DFT-HSE06 gives interstitial H near the interface of SiO2 on relaxed Si0.25Ge0.75(001) (1.0 Å from interface 2 on the a-SiO2 side, q = +1: 1 Ge + 1 Si neighbours, q = -1: 1 Si neighbours) (remark: one site in one model; a metastable level; its depth differs with its charge; this method missed its lab check; includes rebonding) a vertical level above valence band of Si0.25Ge0.75 (charge 0 to -1) of 0.88 eV, a relaxation energy after the vertical transition (charge 0 to -1) of 0.46 eV and a mass-weighted displacement ΔQ between the charge states (0/-1) of 13.1 amu^½ Å.